Computed values

Calculations on a surface O atom (bonded to H and 2 La, and to Zr of the adsorbate; level with the adsorbate-free surface's top heavy atom) beside the adsorbed product of the step O-Zr(NMe2)3* + H2O → O-Zr(NMe2)2(OH)* + HNMe2 (earlier: Zr(NMe2)4 binds at O-H and loses NMe2 as HNMe2) on hydroxylated (0001) surface of hexagonal La2O3 with 10.0 OH groups per nm² (coverage 0.83 per nm²) with r²SCAN ΔSCF on r²SCAN+rVV10 geometries (remark: its lab check passed, but had no case like this; one of several forms of this termination; the surface is metastable, as it has a lower form; the substrate's O line converged slowly; the product may have lower forms) yield an initial-state part of the O 1s shift (relative to the substrate's own line) of 1.31 eV. With r²SCAN ΔSCF on r²SCAN+rVV10 geometries, we obtain for an O atom (in C3H9O4Si; bonded to O and Si) of the adsorbed product of the step O-SiMe2(OMe)* + O3 → O-SiMe(OMe)(OOOMe)* (earlier: SiMe2(OMe)2 binds at O-H and loses OMe as MeOH) on (101) surface of α-cristobalite SiO2 with a single-silanol density of 4.9 nm⁻² (coverage 0.61 per nm²) (remark: not checked against measurements; the product may have lower forms) an initial-state part of the O 1s shift (relative to O bonded to O in gaseous O3) of -1.20 eV. With PBEsol ΔSCF on HSE06+D3(BJ) geometries, we obtain for an O atom (bonded to 1 H at 0.97 Å and 2 Hf at 2.10 to 2.17 Å; bonded to the added H; 1.1 Å into the amorphous HfO2 from the interface) at Cl on S's site with added H (charge +1; spin moment 1 μB; 0.6 Å into the monolayer MoS2 from the interface) in a stack of single-layer MoS2 with an amorphous HfO2 overlayer (remark: atoms' shifts narrowly missed their lab check; one small model of the interface) an initial-state part of the O 1s shift (relative to the mean line inside the amorphous HfO2 without the defect) of 1.01 eV and a final-state (screening) part of the O 1s shift (relative to the mean line inside the amorphous HfO2 without the defect) of 0.44 eV. Calculations on an O atom (bonded to 1 Si at 1.69 Å and 2 Al at 1.85 to 1.94 Å; 4.7 Å from the defect's centre; 0.8 Å into the amorphous Al2O3 from the interface) at an O vacancy (charge +1; spin moment 1 μB; 2.6 Å into the amorphous Al2O3 from the interface) in a stack of amorphous Al2O3 on amorphous SiO2 with PBEsol ΔSCF on HSE06 geometries (remark: atoms' shifts narrowly missed their lab check; one small model of the interface) yield an initial-state part of the O 1s shift (relative to the mean line inside the amorphous Al2O3 without the defect) of 1.67 eV and a final-state (screening) part of the O 1s shift (relative to the mean line inside the amorphous Al2O3 without the defect) of 0.03 eV.